* the reaction CH3CO* + O* → CH2CO* + OH* on W(110): r2SCAN+rVV10//rev-vdW-DF2 (remark: not checked against measurements) surface reaction energy ΔE, each adsorbate in its own cell 1.08 eV
* bare Ru(0001) surface, O atom (in C9H10O3Ru; bonded to C) of reacted tricarbonyl(2,3-dimethylbutadiene)ruthenium (split into C8H10O2Ru (on Ru) and CO (on Ru)), θ = 0.99 nm⁻²: PBEsol ΔSCF on r2SCAN+rVV10 geometries (remark: its lab check passed, but had no case like this; other products may be lower; a charge-transfer final state, so the main line may lie higher) O 1s core-level binding energy relative to E_F (calibrated against one experimental peak) 532.39 eV
* thermal ALD of RuSi on Ru/Si-terminated CsCl-type RuSi(110) from Ru(tmm)(CO)3, then SiH4, doses: 10 Pa for 2 s then 100 Pa for 10 s, with 5 s purges, tmm: trimethylenemethane: a mean-field microkinetic model on rev-vdW-DF2 (worse than guessing on published processes) (remark: this model missed its lab check; the model has no sink for the precursor's carbon, so any that stays limits growth; no growth of RuSi; that may be false, as this functional puts deposition too far uphill) net growth per cycle (GPC) of Ru at 100 °C 0.00 atoms/nm², net growth per cycle (GPC) of Si at 100 °C 0.00 atoms/nm²
* O adsorbed on clean Rh(100), coverage 13.9 nm⁻², reaction O(g) → O(surface), cell area 1.15 nm²: RPBE//r2SCAN+rVV10 (remark: r2SCAN+rVV10 missed its lab check; a rebuilt layer, which a real surface needn't reach) ΔE_r averaged over coverage from 0 to this value -4.07 eV
* AlMeCl2 adsorbed on amorphous SiO2 with 4.1 OH per nm², non-dissociative adsorption, θ = 0.69 nm⁻²: ωB97M-V//r2SCAN+rVV10 (remark: the same calculation in r2SCAN+rVV10 missed its lab check; one small patch, and a learned potential made the glass; counts from the monomer, though the vapour can be largely dimers; the surface is metastable, as it has a lower form) adsorption energy (negative if bound) -1.64 eV
* β-Si3N4(0001) with mixed OH/NH termination (6.0 and 6.0 groups per nm², respectively), inhibitor layer of butanal (bound by butanal + H* → C4H9O*), supercell area of 1.50 nm²: ωB97M-V//r2SCAN+rVV10 (remark: r2SCAN+rVV10 missed its lab check on layers' densities and losses; the slab has a lower form; this layer may not form) reaction energy per added molecule from 4 to 4.7 per nm² -0.70 eV, reaction energy per added molecule from 4.7 to 5.3 per nm² -0.98 eV, reaction energy per added molecule from 5.3 to 6 per nm² -0.64 eV, reaction energy per added molecule from 6 to 6.7 per nm² 3.84 eV
* gaseous ScCl3(C2H4), name: trichloro(ethylene)scandium: binary-encounter-Bethe (BEB) theory on Hartree-Fock orbitals with an ωB97M-V threshold (remark: not checked against measurements; Hartree-Fock's electronic state may differ from DFT's) ionization rate constant K_iz for Maxwellian electrons at T_e = 2 eV 2.5e-16 m³/s, ionization rate constant K_iz for Maxwellian electrons at T_e = 3 eV 2.7e-15 m³/s, ionization rate constant K_iz for Maxwellian electrons at T_e = 5 eV 2e-14 m³/s, ionization rate constant K_iz for Maxwellian electrons at T_e = 10 eV 1.1e-13 m³/s
* clean TiN (100) facet, reaction [C4H4N]* + Ru(EtCp)2 → EtCp* + [C4H4N]Ru(EtCp)* (Ru(EtCp)2 = bis(ethylcyclopentadienyl)ruthenium) at a full inhibitor layer of pyrrole (bound by pyrrole → C4H4N* + ½ H2; 3.9 per nm²), A = 1.78 nm², P = 10 Pa: transition-state theory on optB88-vdW//r2SCAN+rVV10 (remark: not checked against measurements; from a constrained structure, not a true saddle; the constraint may raise the top; with estimated vibrations) activation energy for reaction out of the adsorbed state from the Arrhenius equation at 250 °C 2.34 eV, decadic logarithm of the rate coefficient in s⁻¹ for reaction out of the adsorbed state at 250 °C -9.0, log10 of the backward rate constant (s⁻¹) at 250 °C 8.6, log10 of the forward rate per site in s⁻¹ at 250 °C, ignoring the reverse reaction -16.8
* SH⁺ + AlCl + 2e⁻ fragmentation channel of gas-phase AlCl(SH) under electron impact: B2GP-PLYP-D3(BJ)//ωB97X-D3(BJ) (remark: not checked against measurements) thermodynamic threshold (T = 0 K) 12.30 eV
* non-crystalline In–Ga–Zn oxide with [In]:[Ga]:[Zn] = 2:3:1, O atom (bonded to 1 In and 2 Ga; 3.66 Å from the defect) at interstitial H (charge +1; as a hydroxyl; nearest metals Ga at 2.4 Å, In at 2.6 Å, In at 2.9 Å, Zn at 3.0 Å and Ga at 3.1 Å): r2SCAN (remark: not checked against measurements; a learned potential made the glass; includes a lasting rearrangement of the glass; without the cell's charged background, about 0.2 eV higher per unit of positive charge; with the core hole its sign may differ) initial-state O 1s core-level shift (CLS) from the mean O binding energy in the defect-free film 0.70 eV, initial-state O 1s core-level binding energy shift relative to the same atom in the defect-free structure 0.13 eV
* gas-phase reaction IrCp(CO)(CNMe) → IrCp(CNMe) + CO, CNMe: methyl isocyanide: ωB97M-V//PBE0-D3(BJ) (remark: not checked against measurements; a ground state's spin is unsure) enthalpy of bond dissociation at 298 K 273.3 kJ/mol, ΔG (298 K, 1 bar) 220 kJ/mol, ΔG (500 K, 1 bar) 183 kJ/mol, ΔG (700 K, 1 bar) 147 kJ/mol
* isolated neutral Ti–Rb atom pair, lowest electronic state found, positive when Rb carries the partial positive charge: scalar-relativistic r2SCAN dipole moment at a separation of 2 Å 3.83 D, dipole moment at a separation of 2.2 Å 4.78 D, dipole moment at a separation of 2.4 Å 5.26 D, dipole moment at a separation of 2.6 Å 5.60 D, dipole moment at a separation of 2.8 Å 5.88 D